{"compound": "CrPd5P", "space_group": "P4/mmm", "system": "neutral P-on-Cr antisite, 28-atom cell", "method": "r2SCAN", "average DOS within approximately ±0.4 eV of the Fermi level [states/eV per atom]": 0.529, "spin polarisation near the Fermi level [%]": 57.99, "M_tot per cell [μ_B]": 11.74, "maximum atom-resolved spin moment [μ_B]": 3.691}
{"compound": "MgScRhZn", "space_group": "F-43m", "system": "Cu substituting for Rh, 1 in 8", "method": "r2SCAN+SOC", "average DOS within approximately ±0.4 eV of the Fermi level [states/eV per atom]": 0.537}
{"compound": "La2Zn5Sn", "space_group": "P21/m", "method": "vdW-DF2", "average DOS within approximately ±0.4 eV of the Fermi level [states/eV per atom]": 0.500}
{"compound": "MgAuZn2", "space_group": "I4/mmm", "system": "Al incorporated on the Zn sublattice, substituted fraction x = 1/16", "method": "HSE06", "average DOS within approximately ±0.4 eV of the Fermi level [states/eV per atom]": 0.211}
{"compound": "HfW2MoSi7As", "space_group": "Amm2", "system": "middle pair", "method": "HSE06", "average DOS within approximately ±0.4 eV of the Fermi level [states/eV per atom]": 0.213}
{"compound": "Fe8Zn", "space_group": "I4/mmm", "system": "neutral Zn on the Fe site (14-fold site), cell size N_atoms = 27", "method": "r2SCAN", "average DOS within approximately ±0.4 eV of the Fermi level [states/eV per atom]": 0.619, "spin polarisation near the Fermi level [%]": -46.37, "M_tot per cell [μ_B]": 59.33, "maximum atom-resolved spin moment [μ_B]": 2.774}
{"compound": "Ta2Nb2TiC5", "space_group": "R3m", "system": "Hf incorporated on the Nb sublattice (site 2 of 2), substituted fraction x = 1/8", "method": "HSE06", "average DOS within approximately ±0.4 eV of the Fermi level [states/eV per atom]": 0.259}
{"compound": "CaLa5S8", "space_group": "I-4", "system": "neutral Ca on the La site (site 1 of 2), cell size N_atoms = 28", "method": "r2SCAN+SOC", "average DOS within approximately ±0.4 eV of the Fermi level [states/eV per atom]": 0.482}
{"compound": "Nb9Bi2S16", "space_group": "Cm", "system": "middle pair", "method": "optB88-vdW", "average DOS within approximately ±0.4 eV of the Fermi level [states/eV per atom]": 0.533}
{"compound": "ZrTiTa2Si8", "space_group": "C2", "system": "vanadium incorporated on the Ta sublattice, substituted fraction x = 1/6", "method": "SG4", "average DOS within approximately ±0.4 eV of the Fermi level [states/eV per atom]": 0.440}
{"compound": "zinc", "space_group": "R-3m", "system": "substitutional Cd impurity (site 1 of 2), dopant: Cd, 8.33%", "method": "HISS", "remark": "doubtful: the result may owe much to the strain of another method's geometry", "average DOS within approximately ±0.4 eV of the Fermi level [states/eV per atom]": 0.172}
{"compound": "La4Au3Li", "space_group": "Pmm2", "method": "PBEsol", "average DOS within approximately ±0.4 eV of the Fermi level [states/eV per atom]": 1.016}
{"compound": "Fe5GaP", "space_group": "P4/mmm", "system": "Mn incorporated on the Fe sublattice (12-fold site), substituted fraction x = 1/20", "method": "LDA", "average DOS within approximately ±0.4 eV of the Fermi level [states/eV per atom]": 0.981, "spin polarisation near the Fermi level [%]": -55.30, "M_tot per cell [μ_B]": 40.2, "maximum atom-resolved spin moment [μ_B]": 2.567}
{"compound": "TaMn4Cd", "space_group": "F-43m", "method": "r2SCAN", "average DOS within approximately ±0.4 eV of the Fermi level [states/eV per atom]": 1.002, "spin polarisation near the Fermi level [%]": 2.03, "maximum atom-resolved spin moment [μ_B]": 1.995}
{"compound": "Pd2AuSnSb", "space_group": "P3m1", "system": "Al incorporated on the Sn sublattice, substituted fraction x = 1/6", "method": "HSE06", "average DOS within approximately ±0.4 eV of the Fermi level [states/eV per atom]": 0.286}
{"compound": "Mg2AgGeTe4", "space_group": "I-42m", "system": "neutral Mg interstitial, 32-atom cell", "method": "HSE06", "average DOS within approximately ±0.4 eV of the Fermi level [states/eV per atom]": 0.147}